| compound | space group | theory | result |
|---|---|---|---|
| BaAs | Fm-3m | r²SCAN+rVV10 | minimum principal-axis plasma energy ħω_p,min 3.16 eV; fraction of incident solar radiation absorbed by a flat surface 55 %; −Re(ε)/Im(ε) at a wavelength of 555 nm 0.00; reflectance R at λ = 555 nm 6 %; daylight transmittance at a film thickness of 10 nm 84 %; reflectivity difference ΔR between polarisations at λ = 555 nm 0 points |
| tetragonal CdBrF | P4/nmm | r²SCAN+rVV10 | density 6.19 g/cc; energy relative to competing phases 54 meV atom⁻¹; atomization energy per atom 2.97 eV per atom |
| KPdTlP2 | P21/m | r²SCAN+rVV10 | ΔE_f -0.3 eV per atom |
| cubic BiRhSe | P2_13 | DFT-HSE06 | calculated E_g^dir 1.04 eV |
| orthorhombic Rb2MgSiO4 | Cmc2_1 | DFT-r2SCAN | ΔE_f -2.6 eV per atom |
| cubic Zn4B6O13 | I-43m | DFT-r2SCAN | ε_∞ 3.11 |
| rhombohedral HgPtO2 | R-3m | optB86b-vdW | density 10.87 g/cc; electronic density of states at the Fermi level N(E_F) 0.335 per eV per atom |
| CaSiBr | P-3m1 | DFT (LDA) | calculated E_g 0.0 eV |